Computed values

We ran GGA-PBEsol on RuCoAl₂(1 1 0) surface [P4/mmm] (8.2 Å thick layer) and found that its mean density of states in a window of roughly ±0.2 eV centred on EF is 0.937 states/eV per atom.

When a (001) thin film of GaAl₂ (around 9 Å thick, {111} surface in the parent cubic setting, substitutional Sn on the outermost Al sites) is calculated with GGA-PBE, the mean density of states in a window of roughly ±0.2 eV centred on EF is 0.514 states/eV per atom.

When an ultrathin sheet of arsenic [Cmce] (5 ML) is calculated with GGA-PBE, the mean density of states in a window of roughly ±0.2 eV centred on EF is 0.077 states/eV per atom.

We ran GGA-PBE on NiTeSe(112̄0) surface [P3m1] (7.4 Å thick layer) and found that its mean density of states in a window of roughly ±0.2 eV centred on EF is 0.641 states/eV per atom.

When TiSnS4 [P2/m] is calculated with DFT-LDA, the mean density of states in a window of roughly ±0.2 eV centred on EF is 0.191 states/eV per atom.

We ran GGA-PBE on PdCoO₂ delafossite(112̄0) surface (7.0 Å thick layer) and found that its mean density of states in a window of roughly ±0.2 eV centred on EF is 0.552 states/eV per atom.

We ran GGA-PBEsol on dicobalt silicide(0 0 1) surface [Pnma] (7.0 Å thick layer) and found that its mean density of states in a window of roughly ±0.2 eV centred on EF is 1.075 states/eV per atom, its near-EF spin polarization is -38.35 % and its largest atomic spin magnetic moment is 1.101 Bohr magnetons.

We ran vdW-DF2 on an ultrathin sheet of B₂CTe [P3m1] (2 ML) (remark: doubtful: differences from other cells or methods may come from unequal k-meshes, smearings or other settings) and found that its mean density of states in a window of roughly ±0.2 eV centred on EF is 0.241 states/eV per atom.

We ran GGA-PBEsol on the (0001) surface of W4Re [R-3m] (9.1 Å film) and found that its mean density of states in a window of roughly ±0.2 eV centred on EF is 0.608 states/eV per atom.

When Fe₂CoNi(1 0 0) surface [Pmma] (5.3 Å thick layer) is calculated with WC, the mean density of states in a window of roughly ±0.2 eV centred on EF is 1.186 states/eV per atom, the near-EF spin polarization is -61.98 % and the largest atomic spin magnetic moment is 2.869 Bohr magnetons.

When WMoN₂(1 1 0) surface [Pmm2] (5.0 Å thick layer) is calculated with r²SCAN, the mean density of states in a window of roughly ±0.2 eV centred on EF is 0.512 states/eV per atom.

When a (110) thin film of RuNiSi₂ (thickness ~8 Å, Co replacing the outermost Ru atoms) is calculated with GGA-PBEsol, the mean density of states in a window of roughly ±0.2 eV centred on EF is 0.530 states/eV per atom.

We ran optB88-vdW on β-strontium disilicide(1 0 0) surface [I4₁/amd] (4.4 Å thick layer) (remark: doubtful) and found that its mean density of states in a window of roughly ±0.2 eV centred on EF is 0.694 states/eV per atom.

We ran GGA-PBEsol on the (010) surface of PtNiGeSi [Pmc21] (5.9 Å film) and found that its mean density of states in a window of roughly ±0.2 eV centred on EF is 0.627 states/eV per atom.

We ran DFT-LDA on TiZnTe₄ [P2/m] and found that its mean density of states in a window of roughly ±0.2 eV centred on EF is 0.426 states/eV per atom.

We ran DFT-LDA on CaCu₂Si₂ [I4/mmm] and found that its mean density of states in a window of roughly ±0.2 eV centred on EF is 0.306 states/eV per atom.

When a (100) film of Ni2GeSi (about 9 Å thick) is calculated with GGA-PBEsol, the mean density of states in a window of roughly ±0.2 eV centred on EF is 0.373 states/eV per atom.

When the (110) surface of tetragonal LaC2 [I4/mmm] (16.5 Å film) is calculated with optB88-vdW, the mean density of states in a window of roughly ±0.2 eV centred on EF is 0.338 states/eV per atom.

When L10 PdAu(1 1 0) surface [P4/mmm] (12.0 Å thick layer) is calculated with r²SCAN (remark: doubtful), the mean density of states in a window of roughly ±0.2 eV centred on EF is 0.621 states/eV per atom.

We ran GGA-PBEsol on the (111) surface of Fe3Ge [Pm-3m] (8.3 Å film) and found that its mean density of states in a window of roughly ±0.2 eV centred on EF is 0.656 states/eV per atom, its near-EF spin polarization is -55.20 % and its largest atomic spin magnetic moment is 2.319 Bohr magnetons.

When Mn₃Ir(0001) surface [P6₃/mmc] (4.0 Å thick layer) is calculated with GGA-PBE (remark: doubtful), the mean density of states in a window of roughly ±0.2 eV centred on EF is 1.156 states/eV per atom.

When 3R-NbSe2 [R3m] is calculated with PBE+D3(BJ), the mean density of states in a window of roughly ±0.2 eV centred on EF is 0.865 states/eV per atom and the mean Fermi speed is 2.631 10⁵ m/s.

When Ge₃C(112̄0) surface [P3m1] (9.1 Å thick layer) is calculated with optB88-vdW (remark: doubtful), the mean density of states in a window of roughly ±0.2 eV centred on EF is 0.148 states/eV per atom.

We ran GGA-PBEsol on disilicon carbide(0 1 0) surface [C222₁] (11.0 Å thick layer) (remark: doubtful: the cells may differ in a second way, such as a distortion that only some of them made, so their differences needn't come from the stated change) and found that its mean density of states in a window of roughly ±0.2 eV centred on EF is 0.235 states/eV per atom.

We ran GGA-PBE on the (110) surface of PtAl4 [I4/m] (8.8 Å film) and found that its mean density of states in a window of roughly ±0.2 eV centred on EF is 0.395 states/eV per atom.

When HfPtGe₂(1 0 0) surface [Pmn2₁] (5.8 Å thick layer) is calculated with r²SCAN (remark: doubtful), the mean density of states in a window of roughly ±0.2 eV centred on EF is 0.283 states/eV per atom.

When WMo₂(1 0 0) surface [Fmmm] (6.3 Å thick layer) is calculated with r²SCAN, the mean density of states in a window of roughly ±0.2 eV centred on EF is 1.119 states/eV per atom.

When TaNbC [P3m1] is calculated with GGA-PBEsol, the mean density of states in a window of roughly ±0.2 eV centred on EF is 0.304 states/eV per atom.

When a sheet of Mo2SeTe3 [Pm] (2 layers) is calculated with DFT-LDA, the mean density of states in a window of roughly ±0.2 eV centred on EF is 0.341 states/eV per atom.

We ran GGA-PBEsol on TaNbCN [R3m] and found that its mean density of states in a window of roughly ±0.2 eV centred on EF is 0.294 states/eV per atom and its mean Fermi speed is 7.786 10⁵ m/s.

When θ-Al₂Cu(1 0 0) surface (6.0 Å thick layer) is calculated with GGA-PBEsol (remark: doubtful), the mean density of states in a window of roughly ±0.2 eV centred on EF is 0.454 states/eV per atom.

When Zr₂CN [R3̄m] is calculated with DFT-LDA, the mean density of states in a window of roughly ±0.2 eV centred on EF is 0.257 states/eV per atom and the mean Fermi speed is 8.099 10⁵ m/s.